Simulation summary

Compound & Symmetry & System & Theory & Remark & Interaction energy of the pair (negative for attraction) [eV] \\
\hline
Mg7PdC4 & Amm2 & middle pair & GGA-PBEsol & - & -0.655 \\
As$_{2}$Au$_{2}$C$_{4}$TaZr$_{7}$ & Cm, no. 8 & dopants on nearby sites & GGA-PBEsol & doubtful & -0.005 \\
Sr4Sn2PO7 & Cm & middle pair & GGA-PBEsol & doubtful: it relaxed to a cell whose proportions differ from the given one's by over 8% & -3.559 \\
BiHf$_{9}$Si$_{5}$ & Cmmm, no. 65 & dopants on nearby sites & HISS & doubtful: it includes the strain energy of another functional's geometry & 0.229 \\
Ir8SiO15 & P1 & middle pair & r²SCAN & doubtful: it includes the strain energy of another functional's geometry & -0.515 \\
As$_{9}$BiIn$_{8}$ & Cm, no. 8 & pair in the middle configuration & r²SCAN & - & -0.059 \\
BGe$_{2}$Si$_{7}$Sn$_{2}$ & P1, no. 1 & dopants on nearby sites & LDA & doubtful: the reference from which the result counts may be unsound & 0.795 \\
Bi$_{8}$ClSe$_{5}$ & Cm, no. 8 & dopants on nearby sites & PET-OMAD-S+D3(BJ) (machine-learned potential) & - & -0.007 \\
Ta9Pd25Si2 & Cm & close pair & r²SCAN & doubtful & 0.938 \\
IMg$_{2}$S$_{2}$Te$_{5}$Zn$_{6}$ & Cm, no. 8 & large pair separation & r2SCAN+D3(BJ)-ATM & doubtful: it includes the strain energy of another functional's geometry & -0.845 \\
Be$_{6}$Nb$_{8}$V & P4/mbm, no. 127 & pair in the middle configuration & HISS & doubtful: it includes the strain energy of another functional's geometry & -0.024 \\
Al$_{19}$MgMo$_{4}$ & P1, no. 1 & dopants on nearby sites & HSE03 & doubtful: it includes the strain energy of another functional's geometry & 0.200 \\
Li$_{6}$Nb$_{2}$O$_{6}$P & P1, no. 1 & large pair separation & r²SCAN & doubtful: the reference from which the result counts may be unsound & -0.019 \\
As$_{2}$Cu$_{5}$SbSe$_{8}$ & P1, no. 1 & dopants on nearby sites & LDA & doubtful: it includes the strain energy of another functional's geometry & -0.781 \\
CoLi$_{17}$O$_{18}$ & Cm, no. 8 & dopants on nearby sites & WC & doubtful: it includes the strain energy of another functional's geometry & -4.254 \\
Co$_{4}$Mo$_{4}$Ti$_{7}$V & Immm, no. 71 & dopants on nearby sites & HSE12s & doubtful: it includes the strain energy of another functional's geometry & 0.060 \\
Rh4LiSn7 & P1 & middle pair & GGA-PBEsol & doubtful: the cell, or its vacuum, may be too small for this result & 0.074 \\
Au$_{2}$Nb$_{9}$Pd$_{25}$ & Immm, no. 71 & pair in the middle configuration & HSE06 & doubtful: it includes the strain energy of another functional's geometry & -0.005 \\
Al$_{19}$La$_{7}$Pt$_{28}$Sn$_{2}$ & P$\bar{1}$, no. 2 & pair in the middle configuration & optB88-vdW & doubtful: it includes the strain energy of another functional's geometry & -0.080 \\
C$_{8}$GdTi$_{7}$ & P4/mmm, no. 123 & large pair separation & HSE06 & doubtful: it includes the strain energy of another functional's geometry & 0.056 \\
Fe8NiGa3 & P1 & close pair & r²SCAN & doubtful: the cells may differ in a second way, such as a distortion that only some of them made, so their differences needn't come from the stated change & -0.175 \\
Al$_{10}$As$_{5}$Ga$_{2}$Sb$_{6}$Si & P3m1, no. 156 & pair in the middle configuration & r²SCAN & doubtful: the reference from which the result counts may be unsound & -0.040 \\
CuGa$_{2}$Mg$_{2}$Pt$_{11}$ & Cm, no. 8 & large pair separation & HSE06 & doubtful: it includes the strain energy of another functional's geometry & -0.277 \\
YTa7Se4 & Imm2 & far pair & rev-vdW-DF2 & doubtful: it includes the strain energy of another functional's geometry & -2.684 \\